We ran r²SCAN+D3(BJ) on a neutral H interstitial in ZrNbTe4 (P-3m1) (24-atom cell) and found that its DOS near EF (about ±0.4 eV) is 0.419 states/eV per atom. We ran OFR2 on the point defect Sb_Pt in tetragonal diplatinum silicide (25% Sb-doped) and found that its DOS near EF (about ±0.4 eV) is 0.411 states/eV per atom. We ran HSE on the point defect Al_Pd× (11-fold site) in HfPd5Al (P4/mmm, #123) (supercell of 56 atoms) and found that its DOS near EF (about ±0.4 eV) is 0.118 states/eV per atom. When PtCu3 (I4/mmm, #139) is calculated with GGA-PBEsol, the DOS near EF (about ±0.4 eV) is 0.389 states/eV per atom. When Ni3InSnS2 (R-3m, #166) is calculated with LDA, the DOS near EF (about ±0.4 eV) is 0.509 states/eV per atom. When Ba2Au2Sn (C2/m, #12) is calculated with HSE, the DOS near EF (about ±0.4 eV) is 0.270 states/eV per atom. When Ba2SnBiO6 (Fm-3m) is calculated with AM05, the DOS near EF (about ±0.4 eV) is 0.105 states/eV per atom. When FeIr4Co3 (C2/m, #12) is calculated with HSE, the DOS near EF (about ±0.4 eV) is 0.555 states/eV per atom, the electron spin polarization in an energy window around EF is 7.98 % and the maximum local spin moment is 3.552 Bohr magnetons. We ran GGA-PBEsol on a neutral Cu vacancy (site 1 of 3) in MgCu9In2 (C2/m) (36-atom cell) and found that its DOS near EF (about ±0.4 eV) is 0.378 states/eV per atom. We ran r²SCAN on the point defect Ti_Zr× (site 2 of 2) in Zr3Ti2N5 (I4/mmm, #139) (supercell of 50 atoms) and found that its DOS near EF (about ±0.4 eV) is 0.407 states/eV per atom. We ran r²SCAN on Ti2NbAl3 (Cmmm) and found that its DOS near EF (about ±0.4 eV) is 0.631 states/eV per atom. When the point defect Al_Sr× in Sr2Pt4AlSi3 (P-4m2, #115) (supercell of 30 atoms) is calculated with GGA-PBEsol, the DOS near EF (about ±0.4 eV) is 0.476 states/eV per atom. We ran HISS on the point defect V_Cu× in MgTiCu4 (F-43m, #216) (supercell of 24 atoms) and found that its DOS near EF (about ±0.4 eV) is 0.450 states/eV per atom. We ran r²SCAN+SOC on Ru2GaB (C2/c, #15) and found that its DOS near EF (about ±0.4 eV) is 0.394 states/eV per atom. When the (0001) surface of Ni2Se3 (R-3c) (5.2 Å film) is calculated with PBEsol+SOC, the DOS near EF (about ±0.4 eV) is 0.843 states/eV per atom, the maximum local spin moment is 0.648 Bohr magnetons and the maximum absolute local orbital moment is 0.060 Bohr magnetons. When the point defect v_S× (next to 2 Mo and 1 Nb) in Nb2MoVS8 (Pmm2, #25) (supercell of 24 atoms) is calculated with optB88-vdW, the DOS near EF (about ±0.4 eV) is 0.511 states/eV per atom, the electron spin polarization in an energy window around EF is -10.96 %, the total magnetic moment per cell is 3.191 Bohr magnetons and the maximum local spin moment is 0.997 Bohr magnetons. We ran GGA-PBEsol on Fe6CoGe (R-3m, #166) and found that its DOS near EF (about ±0.4 eV) is 0.828 states/eV per atom, its electron spin polarization in an energy window around EF is -21.06 % and its maximum local spin moment is 2.413 Bohr magnetons. When VSnS3Se (Ima2, #46) is calculated with GGA-PBEsol, the DOS near EF (about ±0.4 eV) is 0.513 states/eV per atom, the electron spin polarization in an energy window around EF is 29.58 % and the maximum local spin moment is 0.769 Bohr magnetons. When Sr3Pt4Zn4 (I-43m, #217) is calculated with MS0, the DOS near EF (about ±0.4 eV) is 0.362 states/eV per atom. We ran LDA on ScPd14Ag (P4/mmm, #123) and found that its DOS near EF (about ±0.4 eV) is 1.246 states/eV per atom. We ran r²SCAN-L on the point defect V_Pt× in Pt2B (Fddd, #70) (supercell of 24 atoms) and found that its DOS near EF (about ±0.4 eV) is 0.283 states/eV per atom. We ran HISS on a neutral Nb-on-Ti antisite in TiNbSi2As2 (P4mm) (24-atom cell) and found that its DOS near EF (about ±0.4 eV) is 0.215 states/eV per atom. When the point defect Hf_Ta× in HfTaB4 (P6/mmm, #191) (supercell of 54 atoms) is calculated with GGA-PBEsol, the DOS near EF (about ±0.4 eV) is 0.204 states/eV per atom. We ran r²SCAN on the point defect Ti_Co in C15 NbCo2 (sublattice concentration 1/16) (remark: doubtful: the average over energy may be far from the value at the Fermi level itself, and can even change the other way) and found that its DOS near EF (about ±0.4 eV) is 1.361 states/eV per atom. We ran r²SCAN on Ta2AlC (R3m, #160) and found that its DOS near EF (about ±0.4 eV) is 0.292 states/eV per atom. When the point defect Bi_W in ditungsten boride (W2B) (I4/mcm, #140) (sublattice concentration 1/16) is calculated with r²SCAN+SOC, the DOS near EF (about ±0.4 eV) is 0.469 states/eV per atom. We ran WC on BaSr2Cu (R3m, #160) and found that its DOS near EF (about ±0.4 eV) is 0.841 states/eV per atom. When the point defect Zn_Cu in infinite-layer CaCuO2 (sublattice concentration 1/8) is calculated with GGA-PBEsol, the DOS near EF (about ±0.4 eV) is 0.162 states/eV per atom. When the point defect V_W× (site 1 of 2) in NbW2MoSe8 (Cm, #8) (supercell of 24 atoms) is calculated with optB88-vdW, the DOS near EF (about ±0.4 eV) is 0.185 states/eV per atom. We ran rev-vdW-DF2 on a neutral Sn vacancy (next to 2 Si and 2 Sn) in Si4GeSn3 (Cmm2) (32-atom cell) and found that its DOS near EF (about ±0.4 eV) is 0.223 states/eV per atom. We ran r²SCAN on a neutral Zr-on-Ti antisite (site 2 of 2) in ZrTiN2 (P-3m1) (48-atom cell) and found that its DOS near EF (about ±0.4 eV) is 0.360 states/eV per atom. When the point defect V_Si× (8-fold site) in C49 titanium disilicide (supercell of 30 atoms) is calculated with OFR2, the DOS near EF (about ±0.4 eV) is 0.330 states/eV per atom.